Computed values

wurtzite CdS (P63mc) with In on 2.78% of the Cd sites (5.5×10²⁰ cm⁻³), periodic array of neutral dopants, at the undoped r2SCAN+rVV10 lattice, no spin-orbit coupling by DFT-r2SCAN (remark: not checked against measurements) → Fermi level above the conduction band edge (undoped host with as many electrons in rigid bands) 0.946 eV, density of states at the Fermi level (undoped host with as many electrons in rigid bands) 1.3e+21 per eV per cm³
beta-gallium sesquioxide (C2/m), substitutional Co impurity at the Ga site (Co_Ga), on the Ga site with 6 O neighbours at a mean 2.00 Å, net spin 0 μB at charge 0 and 1 μB at charge -1, in a metastable form at charge -1 by r²SCAN + one-dimensional multiphonon theory with HSE06 coupling (remark: the spin is unsure; a lower electronic state was found; a real capture probably passes through an excited state; the host also self-traps holes; other routes probably dominate; such values missed their lab check badly, and real capture can be far faster) → direct multiphonon capture cross-section at 300 K (hole capture at charge -1) 8.2e-21 cm²
ZnTe (F-43m), interstitial Ar, with the pure elements as reservoirs by r²SCAN+rVV10 with HSE06 band edges (remark: a lower state may be missing; not checked against measurements) → formation energy with Fermi level in mid gap 2.83 eV, most stable charge with Fermi level in mid gap 0.00 e
Hf/Ir(100), single adatom at a close-packed step by transition-state theory on RPBE with r²SCAN+rVV10's prefactor (remark: the same calculation in r2SCAN+rVV10 missed its lab check on barriers) → rate per path of descending the step by a hop (25 °C) 1.4e-18 s⁻¹, rate per path of descending the step by a hop (100 °C) 1.6e-12 s⁻¹, rate per path of descending the step by a hop (250 °C) 1.3e-05 s⁻¹, rate per path of descending the step by a hop (400 °C) 0.090 s⁻¹
hydroxylated MgO(111), with 13.1 bridging OH per nm², band of the bend of OH bonded to three Mg (the 2nd highest in wavenumber of 4 such; one mode per cell) at the reacting site after the step O-H* + Hf(NMe2)4 → O-Hf(NMe2)3* + HNMe2, 0.9 nm² cell by rev-vdW-DF2 (remark: not checked against measurements; the product may have lower forms) → infrared intensity (per cell, field normal to the surface) 0.0 km/mol
carbon (C) (Fd-3m), substitutional Mg complexed with an interstitial H atom (Mg_C–Hᵢ), charge +1, spin 1, about C3v symmetry, nucleus: C with 3 C at 1.47 to 1.53 Å and 1 Mg at 1.83 Å, with the most spin, mean of 3 alike by DFT-HSE06 → principal ¹³C hyperfine value (smallest in size) 3.87 MHz, principal ¹³C hyperfine value (middle in size) 4.24 MHz, principal ¹³C hyperfine value (largest in size) 79.3 MHz, core-polarization part of the isotropic ¹³C hyperfine coupling -29.7 MHz
zircon-type hafnium(IV) silicate, substitutional F impurity at the O site complexed with a substitutional Ti impurity at the Hf site (F_O–Ti_Hf), charge -1, spin 1, about Cs symmetry by DFT-HSE06 → net spin on all the F atoms 0.03 electrons, net spin on all the Hf atoms 0.02 electrons, net spin on all the O atoms 0.19 electrons, net spin on all the Si atoms 0.02 electrons, net spin on all the Ti atoms 1.74 electrons
Sb_6 cluster on α-cristobalite SiO₂(101) (2.4 OSiMe3/nm², 2.4 OH/nm²), lowest form found, unreacted with the surface by rev-vdW-DF2 (remark: the same calculation in r2SCAN+rVV10 missed its lab check; an atom lies within the surface; may include a change of the surface itself; includes the cost of raising sunken adatoms to the surface) → binding energy per atom against isolated adatoms (positive if bound) 2.23 eV, energy to detach one atom as an isolated adatom 2.67 eV
CHCCCHCHC adsorbed on O-precovered Rh(211) with 5.6 O atoms per nm², 1.07 nm² cell by optB88-vdW//rev-vdW-DF2 (remark: the same calculation in rev-vdW-DF2 missed its lab check on clean surfaces; the layer rearranges into a higher form than its reference, and a lower one may exist; the search may have missed a lower arrangement of the layer) → formation energy (against CH4(g) and H2(g)) 7.28 eV, change in adsorption energy from the clean surface (positive if weaker) 1.21 eV
α-In₂Se₃-type Al₂Se₂Te QL, atomic order Se-Al-Te-Al-Se (bottom first), in a form with sixfold metals and the middle anion centred (AbCaB), on its own relaxed lattice by r²SCAN+rVV10 (remark: not checked against measurements; the gap closes away from the polar form, so it's sensitive to the k-mesh) → energy relative to the polar form 46.16 meV per 5-atom cell
SiH₂F on the Co/Si-terminated (110) surface of CoSi₂ by rev-vdW-DF2 → net Bader charge on the adsorbate -0.03 e, work function change on adsorption (one adsorbate per 1.21 nm²) -0.01 eV, highest harmonic wavenumber of the adsorbate 2171 cm-1
ScAl₇N₈ (Cm), substitutional Ir impurity at the Sc site (Ir_Sc), an ordered alloy by DFT-r2SCAN (remark: the spin is unsure) → unpaired electrons (charge -3) 1, unpaired electrons (charge -4) 0.0, local moment on the Ir atom (charge +3, in its PAW sphere) 0.39 μB, local moment on the Ir atom (charge +1, in its PAW sphere) 0.54 μB, local moment on the Ir atom (charge 0, in its PAW sphere) 1.12 μB, local moment on the Ir atom (charge -1, in its PAW sphere) 1.72 μB
fluorinated wurtzite ZnO(10-10), with 11.9 F per nm², ligand transfer F* + MoO2Cl2 → Cl* + MoO2FCl, which hands Cl to a top Zn atom (originally bonded to 4 F and 1 O), 1.34 nm² cell by ωB97M-V//r²SCAN+rVV10 (remark: not checked against measurements; other bonds change too; the surface is metastable, as it has a lower form) → adsorption energy before reaction (negative if bound) -0.88 eV, reaction energy (from the separated reactants to the separated products) -0.50 eV, reaction energy (from the separated reactants to the adsorbed products, before desorption) -0.53 eV
non-crystalline In-Ga oxide of metal composition In:Ga = 2:1, In atom (neighbours O at 2.13, 2.13, 2.16, 2.16, 2.29 and 2.43 Å; nearest metal Ga at 3.02 Å; 3.85 Å from the defect) at an O vacancy (charge +1; the missing O was bonded to 2 In and 1 Ga; nearest metals In at 2.0 Å, Ga at 2.0 Å, In at 2.0 Å, In at 3.5 Å and In at 3.9 Å) by HSE06 on r²SCAN geometries (remark: not checked against measurements; a learned potential made the glass; the structure isn't a minimum in HSE06; it may ionize in a larger cell; this method's Ga and In couplings were 30 to 70% too small in two measured radicals; the isotropic part lacks core polarization; this form is never the stable one in HSE06) → isotropic ¹¹⁵In hyperfine coupling 115 MHz, principal ¹¹⁵In hyperfine value (smallest in size) 114 MHz, principal ¹¹⁵In hyperfine value (middle in size) 115 MHz, principal ¹¹⁵In hyperfine value (largest in size) 116 MHz
the reaction CH3C(CH2)CH3* → CH3C(CH2)CH2* + H* on Hf/N-terminated HfN(100) by harmonic transition-state theory on r²SCAN+rVV10//rev-vdW-DF2 (remark: the same calculation in rev-vdW-DF2 missed its lab check on barriers) → log10 of the forward rate constant in s⁻¹ (200 °C) 3.4, log10 of the forward rate constant in s⁻¹ (300 °C) 5.0, log10 of the forward rate constant in s⁻¹ (400 °C) 6.1, log10 of the backward rate constant in s⁻¹ (300 °C, per site at unit coverages) -2.1, log10 of the reaction probability per collision from the gas (300 °C) -0.2
4H-carborundum, substitutional Al impurity at the Si site complexed with a C-on-Si antisite defect (Al_Si–C_Si), 4H polytype, charge 0, spin 1/2, on the quasi-cubic site of Si and the quasi-cubic site of Si, about C1 symmetry, nucleus: C with 1 C at 1.68 Å and 3 Si at 1.93 to 1.94 Å, 2.6 Å from the atom with the most spin by DD-PBE0 on HSE06 geometries → isotropic ¹³C hyperfine coupling a 21.2 MHz, axial ¹³C hyperfine coupling b (A∥ = a + 2b) 5.83 MHz, net spin on the atom (in its Voronoi cell) 0.052 electrons
hafnium zirconate (HfZrO₄) (Pc), substitutional W impurity at the Hf site complexed with a vacancy on the O sublattice (W_Hf–V_O), an ordered alloy, in its lowest form at each charge by DFT-r2SCAN (remark: the supercell may bias an open shell's anisotropy; not checked against measurements) → lowest principal value of the elastic dipole (positive if it expands the crystal) (charge +3, Fermi level at the valence band top) -10.3 eV, middle principal value of the elastic dipole (positive if it expands the crystal) (charge +3, Fermi level at the valence band top) -2.7 eV, highest principal value of the elastic dipole (positive if it expands the crystal) (charge +3, Fermi level at the valence band top) 5.0 eV
gas-phase ion-pair formation e⁻ + Nb(tBu)Cl4 → Nb(tBu)Cl3⁺ + Cl⁻ + e⁻ by PBE0-D3(BJ)//ωB97X-D3(BJ) (remark: not checked against measurements) → thermochemical threshold energy at 0 K 6.39 eV
interstitial H in amorphous In-W oxide (In:W = 14:1), mean over O sites bonded to 3 In by DFT-r2SCAN (remark: a learned potential made the glass; not checked against measurements) → energy relative to the average O site (charge +1) -0.30 eV
the aqueous cleavage of the Al-N bond of Al(OH)2(H2O)-NH2 (a cluster model of AlN) by OH⁻, 3 further explicit waters, etchant at 1 mol/L, hydrolysis by DLPNO-CCSD(T)/CBS//B3LYP-D4 plus ωB97M-V/SMD solvation (remark: this method missed its lab check; includes the metal's uptake of water; the metal may hold too few waters) → Gibbs energy of the reactant complex relative to the separated reactants (25 °C) -15.2 kJ/mol, Gibbs energy of the transition state relative to the separated reactants (Al-N breaks, 25 °C) -13.7 kJ/mol, Gibbs energy of the product complex relative to the separated reactants (25 °C) -28.9 kJ/mol
HfO₂/SiO₂ on Si₀.₅Ge₀.₅(001) pseudomorphically strained to Si, Si atom (bonded to 1 O at 1.68 Å, 2 Si at 2.39 to 2.48 Å and 1 Ge at 2.47 Å; 1.3 Å from the defect's centre; 0.3 Å into the Si0.5Ge0.5 from the Si0.5Ge0.5/SiO2 interface at the channel's upper face) at an O vacancy (charge 0; 0.1 Å into the amorphous SiO2 from the Si0.5Ge0.5/SiO2 interface at the channel's upper face) in a stack by r²SCAN ΔSCF on HSE06 geometries (remark: atoms' shifts narrowly missed their lab check; one small model of the interface; the alloy is an ordered stand-in; the frozen core made Si's shifts 12% too large in test molecules) → core-level Si 2p binding-energy shift (relative to the mean line inside the Si0.5Ge0.5 without the defect) 1.28 eV
non-crystalline In-Ga oxide of metal composition In:Ga = 1:2, O atom (bonded to 3 Ga; to 1 In and 3 Ga without the defect; 3.55 Å from the defect) at an O vacancy (charge +2; the missing O was bonded to 1 In and 2 Ga; nearest metals Ga at 2.1 Å, Ga at 2.2 Å, In at 2.9 Å, In at 3.3 Å and Ga at 3.4 Å) by DFT-r2SCAN (remark: not checked against measurements; a learned potential made the glass; without the cell's charged background, about 0.2 eV higher per unit of positive charge; with the core hole its sign may differ) → initial-state O 1s binding-energy shift (relative to its element's mean in the defect-free film) 0.10 eV, initial-state O 1s binding-energy shift (relative to the same atom without the defect) -0.08 eV
subsurface C_i at the Ni-terminated δ-Ni₂Si(100) surface, axes b < a < c, 1.9 C atoms/nm², most stable site up to 2.15 Å deep by RPBE on rescaled rev-vdW-DF2 geometries (remark: the same calculation in rev-vdW-DF2 missed its lab check on pure metals) → energy relative to C on the surface 0.54 eV
gallium monoarsenide (GaAs) (F-43m), Sb substituting for As at the As core of a 30° Shockley partial, Burgers vector 1/6⟨112⟩, line along ⟨110⟩, glide plane (111), core structure: glide set, with its core atoms paired along the line, one defect per 16.0 Å of line by DFT-r2SCAN (remark: this method missed its lab check in Si) → binding energy to the dislocation (positive if they attract, charge 0) 0.24 eV